Calculated properties

α-cristobalite SiO2(101) slab with single (Q3) silanols at a coverage of 4.9 nm⁻², C atom (in C5H5MgO3; bonded to H and 2 C; C-C 1.34 to 1.49 Å) of the adsorbed product of the step O-Mg(C5H5)* + O3 → O-Mg(C5H5O3)* (earlier: MgCp2 binds at O-H and loses Cp as CpH), coverage 0.61 per nm²; r2SCAN ΔSCF on r2SCAN+rVV10 geometries (remark: not checked against measurements; the product may have lower forms); ΔE_B(C 1s) relative to C bound to H, 2 C and Mg in the free Mg(C5H5)2 molecule: -1.39 eV; ground-state (initial-state) contribution to the C 1s CLS relative to C bonded to H, 2 C and Mg in gas-phase MgCp2: -0.70 eV; final-state component of the C 1s core-level shift (CLS) vs. C bonded to H, 2 C and Mg in gas-phase magnesocene: -0.69 eV
hydroxylated α-Al2O3(0001) slab carrying 15.3 bridging OH groups per square nanometer of surface, C atom (in C7H9Ru; bonded to H, 2 C and Ru; one of 4 alike) of the adsorbed product of the step O-H* + Ru(EtCp)2 → O-Ru(EtCp)* + EtCpH, coverage 0.73 per nm²; PBEsol ΔSCF on r2SCAN+rVV10 geometries (remark: not checked against measurements; the product may have lower forms); core-level C 1s binding-energy shift (relative to C bonded to H, 2 C and Ru in gaseous Ru(EtCp)2, the lower in binding energy of 2 such): -1.39 eV
hydroxylated monoclinic HfO2(-111), with 2.3 terminal OH, 2.3 bridging OH and 2.3 H2O per nm², C atom (in C2H7N, which has no bond to the surface; bonded to 3 H and N; one of 2 alike) of reacted Hf(NMe2)4 (split into C6H19HfN3 (with H from the slab, on Hf and O) and C2H7N (with H from the slab, with no bond to the surface)), coverage 0.76 per nm²; PBEsol ΔSCF on r2SCAN+rVV10 geometries (remark: not checked against measurements; other products may be lower); core-level C 1s binding-energy shift relative to C bonded to 3 H and N in gaseous Hf(NMe2)4, a mean over 8 such atoms: 0.26 eV
Ru(0001) with a quarter monolayer of atomic oxygen adsorbed at hcp hollows in a (2×2) arrangement, C atom (bonded to 3 H and Zn; one of 2 alike) of intact adsorbed ZnMe2, coverage 0.99 per nm²; RPBE ΔSCF on r2SCAN+rVV10 geometries (remark: not checked against measurements; at best metastable, as a reacted form is lower); ΔBE(C 1s) + Φ(adsorbate-free surface), relative to C coordinated to 3 H and one Zn in gaseous ZnMe2: -1.67 eV